Calculated properties

Ru₂CoNiSi₈ [R3m, rhombohedral] / MACE-MPA-0 (machine-learned potential) / formation energy: -0.4 eV atom⁻¹
In₂GaSe₃ [C2/m, monoclinic] / PET-OMat-S+D3(BJ) (machine-learned potential) / minimum optical phonon frequency ω_min at the Γ point (imaginary modes negative): 32.45 1/cm
TiWN2 [P3m1] / DFT (LDA) / V/N: 10 Å³/atom
GaBNP [P3m1, trigonal] / DFT (LDA) / electronic DOS in a window of about ±0.2 eV centered on the Fermi energy: 0.156 states/eV per atom / average Fermi velocity: 11.87 10⁵ m/s